DFT results

Ga-Zn-O in the amorphous phase (Ga:Zn at. ratio 1:5), hydroxyl's O at interstitial H (charge -1; with two electrons trapped on metals) by HSE06 ΔSCF on r2SCAN geometries (remark: a learned potential made the glass; without the cell's charged background, about 0.2 eV higher per unit of positive charge; some sites may ionize in a larger cell; most sites include a lasting rearrangement of the glass; most sites are probably less stable than at charge +1) → average O 1s binding energy shift of 30 sites with respect to the O average in the defect-free film 1.11 eV, O 1s BE shift vs. the defect-free film's O mean (lowest of 30 sites) 0.41 eV, XPS binding-energy shift of O 1s from the oxygen average in the defect-free film (highest value among 30 sites) 2.02 eV, average O 1s binding energy of the 5 sites bonded to 1 Ga and 1 Zn minus the average for O in the defect-free film 1.09 eV, average O 1s binding energy of the 3 sites bonded to 1 Ga and 2 Zn minus the average for O in the defect-free film 1.46 eV, site-averaged O 1s CLS in 3-fold zinc coordination (20 sites, site BE minus mean O BE in the defect-free film) 1.12 eV
Al in Fm-3m, kink in the step along [011] on the (100) surface, unreconstructed, from the vicinal (29 -5 3) surface with kinks 11.4 Å apart and terraces 10.3 Å wide, for the Al atom with 9 neighbours within 3.41 Å by DFT (PBEsol) → displacement Δz from the ideal bulk site along the outward normal of the vicinal surface 0.11 angstrom, average bond length change relative to bulk 1.1 %
an antiparallel bilayer of CdI2-type ZnBr2 in AbC AcB stacking, sites lettered from the bottom, anions in capitals by r2SCAN+rVV10 (remark: not checked against measurements) → valence band maximum at 0.24 of the way from Γ to M relative to the upper vacuum level -7.320 eV, contribution of layer 1 from the bottom to the valence band maximum 52 %, contribution of layer 2 from the bottom to the valence band maximum 48 %, conduction band edge at M with respect to the vacuum level above the slab -3.388 eV, layer-resolved CBM weight (layer 1, numbered bottom to top) 42 %, layer-resolved CBM weight (layer 2, numbered bottom to top) 58 %
Sr adatom on a free-standing InSe monolayer containing a single top-layer Se vacancy by r2SCAN+rVV10 (remark: this method missed its lab check; a lower state that displaces an atom of the sheet isn't counted) → Eb at the lowest-energy site, relative to the free atom (positive = bound) 3.33 eV, most favourable site energy per Sr atom relative to bulk Sr -1.35 eV, most favourable site energy, adatom on the perfect sheet taken as zero -1.87 eV
zero-bias junction of FE ZrO2(001) (Pca2_1) with Ti-terminated TiN(111) on both sides, 8 cation planes thick, rock-salt TiN strained to fit the film, abrupt single-domain model, polarization counted from cubic fluorite, with 1/2 N added for each outermost cation at its top interface, at the bottom electrode by TASK on r2SCAN+rVV10 geometries (remark: the same calculation in r2SCAN+rVV10 missed its lab check; a band edge is near the Fermi level in r2SCAN+rVV10, so carriers may spill into the film; electrons in the film probably pin an interface's barrier; includes any change in the interface's bonding) → electron barrier change ΔΦn upon polarization switching (away from the electrode minus toward it) 0.89 eV
carbon in Fd-3m, Au on a lattice site, charge +2, spin 1/2, about C3v symmetry, nucleus: C with 4 C at 1.53 to 1.57 Å, 2.56 Å from the atom with the most spin, mean of 6 alike by PBEsol on HSE06 geometries → isotropic ¹³C hyperfine coupling constant 3.96 MHz, dipolar ¹³C hyperfine coupling constant T (A∥ = a_iso + 2T) 1.15 MHz, Voronoi spin population of the atom 0.008 electrons
La-doped cubic SrTiO3 (Pm-3m) with 12.5% of the Sr sites substituted (2.1×10²¹ cm⁻³), neutral dopants in a periodic supercell, undoped r2SCAN lattice parameters, without SOC by TASK on r2SCAN geometries (remark: not checked against measurements; forms that distort the whole host were lower) → εF − εc for rigid undoped-host bands at matched electron concentration 0.203 eV, rigid-band DOS at EF of the host at the same n-type carrier concentration 1.7e+22 per eV per cm³
c-boron nitride, C–vacancy defect pair (C_B–V_N), charge +1, spin 1/2, about C3v symmetry, nucleus: B with 4 N at 1.55 to 1.58 Å, 2.46 Å from the atom with the most spin, mean of 3 alike by r2SCAN on HSE06 geometries (remark: in a test radical the isotropic part was over 25% off the all-electron value) → a_iso(¹¹B) 19.4 MHz, dipolar hyperfine coupling T of ¹¹B (A∥ = a_iso + 2T) 2.42 MHz